Q: What does r2SCAN give for Sr on the Ba site (Sr_Ba) in BaLaSi2 (P2_1/m, No. 11) (1 in every 8 substituted)?
A: The substitutional energy is 0.04 eV.

Q: What does r2SCAN give for the neutral Nb self-interstitial (Nb_i) in Ti2TaNbC2 (P3m1, No. 156) (supercell of 48 atoms)?
A: The near-Fermi-level density of states (DOS, window half-width ≈ 0.4 eV) is 0.601 states/eV per atom.

Q: What does PBEsol give for the (11-20) facet of KVSe2 (P6_3/mmc, No. 194) (thickness t = 5.2 Å) (remark: doubtful: the cells may differ in a second way, such as a distortion that only some of them made, so their differences needn't come from the stated change)?
A: The EA is 3.55 eV.

Q: What does r2SCAN give for a neutral Pb-on-S antisite (Pb_S) in MgPbSSe (P2/m, No. 10) (supercell of 32 atoms)?
A: The calculated max. energy gap near EF is 0.414 eV and the calculated energy separation between the highest filled and lowest empty states is 0.000 eV.

When undoped BeTe (zinc blende, F-43m) is measured, the band gap is 2.8 eV (300 K, indirect, optical reflection).
Task: estimate the DD-r2SCANH result for Cr on the Be site (Cr_Be) in BeTe (beryllium telluride) (F-43m, No. 216) (1 in every 27 substituted).
Answer: calculated max. energy gap near EF 1.296 eV, net magnetic moment of the simulation cell (spin only) 4 μ_B and highest spin moment of any atom 3.788 μ_B

Q: What does HSE06 give for BaZnO2 (P3121)?
A: The single-crystal elastic constant C44 is 41.99 GPa, the Poisson's ratio (Voigt–Reuss–Hill average) is 0.321, the longitudinal sound speed in the polycrystalline material is 4.937 km/s, the speed of sound (shear waves, polycrystal) is 2.534 km/s and the Debye temperature from elastic wave velocities is 329.7 K.

Task: estimate the LDA result for the (010) facet of CsAsH (C2/m, No. 12) (thickness t = 14.1 Å).
Answer: E_vac − EF 2.63 eV

Q: What does HSE06 give for RbCdZrF7 (Cmcm, No. 63)?
A: The calculated max. energy gap near EF is 7.438 eV and the calculated energy separation between the highest filled and lowest empty states is 7.438 eV.